Calculations on a vacancy on the phosphorus sublattice in Ga3AlP4 (#121) with r²SCAN with HSE06 band edges (remark: further charges may be stable) yield an emission width at 300 K (hole capture at charge 0) of 0.36 eV.
With r²SCAN with HSE06 band edges, we obtain for a vacancy on the lithium sublattice in Li2W2O7 (lithium ditungstate) (#2) (site 2i at 0.31 0.24 0.4) an emission width at 300 K (electron capture at charge 0) of 0.71 eV.
With r²SCAN with HSE06 band edges, we obtain for a vacancy on the fluorine sublattice in Pb2(SO4)F2 (lead fluoride sulfate) (#15) (remark: further charges may be stable) an emission width at 300 K (hole capture at charge -1) of 0.56 eV.
Calculations on a vacancy on the silicon sublattice in SrMg3SiN4 (#88) with r²SCAN with HSE06 band edges yield an emission width at 300 K (electron capture at charge -1) of 0.47 eV.
With r²SCAN with HSE06 band edges, we obtain for antisite germanium on the sulfur sublattice in Mg2GeS4 (#62) (site 8d at 0.17 0.52 0.25) an emission width at 300 K (hole capture at charge 0) of 0.53 eV.
With r²SCAN with HSE06 band edges, we obtain for a nitrogen dopant on an oxygen site in triclinic CaSi2O5 (site 2i at 0.48 0.28 0.12) an emission width at 300 K (electron capture at charge 0) of 0.88 eV.
Calculations on a vacancy on the oxygen sublattice in beta-barium orthotitanate (site 4e at 0.33 0.24 0.81) with r²SCAN with HSE06 band edges (remark: further charges may be stable) yield an emission width at 300 K (hole capture at charge +1) of 0.78 eV.
Calculations on an iron dopant on a zirconium site in tetragonal perovskite strontium zirconate with r²SCAN with HSE06 band edges (remark: further charges may be stable; The perfect crystal gains by a distortion that a defect or a carrier set off in another calculation, so it is probably unstable at 0 K, and these numbers are for the undistorted form) yield an emission width at 300 K (electron capture at charge 0) of 0.78 eV.
Calculations on a chromium dopant on a copper site in Cu2Al2SeS3 (#5) with r²SCAN with HSE06 band edges yield an emission width at 300 K (electron capture at charge +1) of 0.27 eV.
With r²SCAN+rVV10 with HSE06 band edges, we obtain for a nitrogen dopant on a selenium site in ScPSe3S (#2) (site 2i at 0.12 0.54 0.79) an emission width at 300 K (electron capture at charge 0) of 0.38 eV.
Calculations on a vacancy on the oxygen sublattice in Ca2Hf7O16 (#148) (site 6c at 0 0 0.43) with r²SCAN with HSE06 band edges (remark: further charges may be stable) yield an emission width at 300 K (hole capture at charge 0) of 0.66 eV.
Calculations on a magnesium dopant on an indium site in hexagonal InGaO3 (#194) with DFT-HSE06 yield an emission width at 300 K (electron capture at charge 0) of 0.65 eV.
With r²SCAN with HSE06 band edges, we obtain for interstitial oxygen in alpha-bismuth oxide (#14) an emission width at 300 K (electron capture at charge +2) of 0.54 eV.
Calculations on a tungsten dopant on a niobium site in InNbO4 (indium niobate) (#13) with DFT-HSE06 yield an emission width at 300 K (hole capture at charge 0) of 0.68 eV.
Calculations on a vacancy on the oxygen sublattice in delafossite copper scandium oxide (#166) with r²SCAN with HSE06 band edges (remark: further charges may be stable) yield an emission width at 300 K (electron capture at charge +1) of 0.43 eV.
Calculations on a sulfur dopant on an oxygen site in aragonite calcium carbonate (#62) (site 4c at 0.1 0.25 0.58) with r²SCAN with HSE06 band edges (remark: further charges may be stable) yield an emission width at 300 K (electron capture at charge +1) of 0.72 eV.